DFT results

| crystal | system | method | remark | initial-state O 1s binding-energy shift (relative to its element's mean in the defect-free film) [eV] | initial-state O 1s binding-energy shift (relative to the same atom without the defect) [eV] |
|---|---|---|---|---|---|
| InGaZnO4 (amorphous, low density, 5.53 g/cm³) | O atom (neighbours Ga at 1.82 Å (which has 4 O), Ga at 1.89 Å (4 O), In at 2.18 Å (6 O); 2.99 Å from the defect) at an O vacancy holding one H (charge +1; as H on metal; the missing O was bonded to 1 Ga and 2 Zn; nearest metals Ga at 1.7 Å, Zn at 2.0 Å, Ga at 3.0 Å, Zn at 3.1 Å and Ga at 3.7 Å) | DFT (r2SCAN) | not checked against measurements; a learned potential made the glass; without the cell's charged background, about 0.2 eV higher per unit of positive charge; with the core hole its sign may differ | 0.18 | 0.27 |